First-principles data

PbBi2SnO6 [R3] | RPBE (remark: doubtful: the k-points may have missed a band edge, or a crossing of bands) | electron effective mass m*: 0.84 mₑ
manganese(II) sulfide [Cmc2_1], under uniaxial strain of -0.75% in the [100] direction | DFT (PBEsol) (remark: doubtful) | electron effective mass m*: 1.20 mₑ
InScO3 [C2/m] | DFT (PBE) | electron effective mass m*: 0.41 mₑ
phosphorus pentafluoride [P6_3/mmc], [1-100]–[0001] shear strain: +2.25% | PBEsol+D3(BJ) | electron effective mass m*: 0.88 mₑ